DFT results

Sn2GeSi (space group Pmm2) by DFT (PBEsol) → a 4.227 Å, length of lattice vector b 4.288 Å, lattice parameter c 6.091 Å
Cd2Zn2Se3Te (space group Cm), (0 1 0) face, 4.2 Å film by PET-OMAD-S (machine-learned potential) → surface energy σ 0.23 J/m^2
BaCaPt3O8 (space group R3m) by DFT (LDA) → reciprocal of the direction-averaged inverse hole effective mass 2.652 m_e, VRH shear modulus G 37.64 GPa, Young's modulus (Voigt–Reuss–Hill average) 102.9 GPa, Γ-point frequency of the computational cell's topmost phonon branch 662.8 cm-1, mixing enthalpy with respect to R-3m Ca2Pt3O8 and R-3m Ba2Pt3O8 27.91 meV/atom, VRH Poisson's ratio 0.367
LuAlTa2O8 (space group Immm) by DFT (PBEsol) (remark: doubtful: the cell and its end members may not have kept one structure) → mixing enthalpy with respect to Cmmm AlTaO4 and Cmmm LuTaO4 10.05 meV/atom
Li2Sn5 (space group P4/mbm), bismuth incorporated on the tin sublattice (BiSn) (site 2 of 2), 5% Bi by LAK (remark: doubtful) → DOS within ~0.4 eV of EF 0.380 states/eV per atom
NbSeBr (space group F-43m), (0 0 1) face, 5.2 Å film by DFT (PBE) (remark: doubtful: it includes the strain energy of another functional's geometry) → surface energy σ 0.18 J/m^2
Ti2NbAl9 (space group C2/m), Hf substituting for Ti, 1 in 6 by DFT (LDA) → DOS within ~0.4 eV of EF 0.344 states/eV per atom
PtPdSi2 (space group Pmn21), (1 0 0) face, 7.1 Å film by DFT (PBEsol) → DOS within ~0.4 eV of EF 0.413 states/eV per atom